Computed values

[r²SCAN] MnSr4As4 [P42/nmc, #137], (110) slab: E_vac − EF = 3.19 eV
[r²SCAN+rVV10] ZnCu2GeTe2S2 [C2, #5]: calculated band gap = 0.40 eV
[r²SCAN] Co2V4N [Fd-3m, #227]: hyperbolic bandwidth = 0.00 eV, CIELAB chroma = 2, L* = 80.7, CIELAB red–green component = -1, CIE b* = -2, lowest of the three principal plasma energies = 2.11 eV
[r²SCAN] AgSbTe2 [R-3m], (10-14) surface: E_vac − EF = 4.35 eV
[r²SCAN+U] Mo2Ba3O8 [C2, #5]: max. atomic moment = 0.42 μ_B, saturation magnetic polarisation Js = 0.00 T, energy of the lowest non-ferromagnetic order relative to the ferromagnetic state = -1 meV per magnetic atom
[the bands' velocities (r²SCAN, with PBEsol's spin-orbit correction)] ReNb2B2 [P4/mbm, #127]: intraband plasma energy at the r2SCAN level = 4.25 eV
[r²SCAN+rVV10] ZnAgCl3 [C2/c, #15]: formation enthalpy = -1.11 eV/atom
[r²SCAN+U] CaTa4VO12 [P1]: magnetization M = 0.00 Bohr magnetons per atom
[HSE] Sr2PdO3 [C2/c]: calculated smallest direct gap = 2.28 eV, calculated band-gap energy (incl. SOC) = 2.23 eV, crystallographic density Dx = 6.07 g/cc, formation energy ΔEcp relative to the most competing phases = -37 meV atom⁻¹ [experimental value: Sr2PdO3 (Immm): density 6.06 g/cm³ (X-ray density, X-ray powder diffraction)]
[r²SCAN] powellite (calcium molybdate): lattice contribution to the thermal conductivity at 300 K, maximized over direction (Boltzmann equation, r2SCAN functional) = 3.60 W/mK
[r²SCAN] Ga6Y [P4/nbm, #125], (100) slab: E_vac − EF = 4.08 eV
[r²SCAN+rVV10] Ruddlesden–Popper Ti2Sr3O7 [I4/mmm, #139], (110) slab: E_surf = 1.29 J/m^2
[r²SCAN] Ta2Si (ditantalum silicide) [Pnma, #62], (001) slab: E_vac − EF = 4.43 eV
[r²SCAN+rVV10] La2Ba2Se5 [Cmcm, #63]: magnetization M = 0.00 Bohr magnetons per atom
[r²SCAN+U] Mn2Co2MgO8 [Imm2, #44]: atomic volume = 10.2 Å³ per atom
[r²SCAN] Pb3Sc5 [P63/mcm, #193], (0001) slab: E_vac − EF = 3.13 eV